DFT results

monoclinic HfO₂ (P2₁/c), interstitial Li complexed with an In-for-Hf substitution, charge -1, spin 1/2, about C1 symmetry, nucleus: O with 4 Hf at 2.14 to 2.24 Å, 3.84 Å from the atom with the most spin by DFT-HSE06 (remark: this charge is never the stable one) => ¹⁷O principal hyperfine coupling constant (smallest in magnitude) 0.86 MHz, ¹⁷O principal hyperfine coupling constant (middle by magnitude) 1.33 MHz, oxygen-17 hyperfine interaction tensor eigenvalue farthest from zero -9.08 MHz, core-polarisation term of the isotropic ¹⁷O HFCC 2.08 MHz
monoclinic ZrO₂ (P2₁/c), Ag-for-Zr substitution, charge +2, spin 1/2, about C1 symmetry, nucleus: O with 1 Ag at 2.10 Å and 3 Zr at 2.24 to 2.57 Å, 2.57 Å from the atom with the most spin by DFT-HSE06 (remark: a lower, rearranged state exists) => ¹⁷O principal hyperfine coupling constant (smallest in magnitude) -0.74 MHz, ¹⁷O principal hyperfine coupling constant (middle by magnitude) -6.58 MHz, oxygen-17 hyperfine interaction tensor eigenvalue farthest from zero -35.2 MHz, core-polarisation term of the isotropic ¹⁷O HFCC 11.2 MHz
α-Al2O3 (R-3c), La on Al's site next to interstitial Cu, charge 0, spin 1/2, about C1 symmetry, nucleus: O with 3 Al at 1.78 to 1.92 Å and 1 Cu at 1.95 Å, 1.95 Å from the atom with the most spin by DFT-HSE06 (remark: this charge is never the stable one) => ¹⁷O principal hyperfine coupling constant (smallest in magnitude) -152 MHz, ¹⁷O principal hyperfine coupling constant (middle by magnitude) -152 MHz, oxygen-17 hyperfine interaction tensor eigenvalue farthest from zero -218 MHz, core-polarisation term of the isotropic ¹⁷O HFCC 16.0 MHz